Simulation summary

Crystal; Symmetry; Case; Theory; ion-clamped dielectric constant (independent-particle approximation, SOC included)
orthorhombic Mg3Be2Te5; Cmc21; gap: HSE06, wavelength: 589, thickness: 500; PBE with spin-orbit coupling, by independent particles and with the shift to HSE06's gap; 6.14
PtS2; P21/c; gap: HSE06, wavelength: 1550, thickness: 500; PBE with spin-orbit coupling, by independent particles and with the shift to HSE06's gap; 9.46
sphalerite ZnTe; -; gap: HSE06, wavelength: 589, thickness: 500; PBE with spin-orbit coupling, by independent particles and with the shift to HSE06's gap; 7.79